Calculated properties

compound; space group; theory; result
rhombohedral Zr2Co3Sn2; R3m, no. 160; r²SCAN; "shear modulus 75 GPa; Young's modulus 189 GPa"
SrBi2Se4; Pnma; HSE06 with spin-orbit coupling; "excess of the least direct gap over the band gap by HSE06 with spin-orbit coupling 0.03 eV; narrowing of HSE06's band gap by spin-orbit coupling 0.66 eV"
orthorhombic CsTaSe3; Cmc2_1, no. 36; an optimally tuned hybrid (PBE-based); "tuned share of exact exchange at short range 25.5 %; spread of the Wannier function that it's tuned on 2.98 Å²"
orthorhombic Sr3AlSb3; Cmce, no. 64; r2SCAN+rVV10; volume 34.1 Å³/atom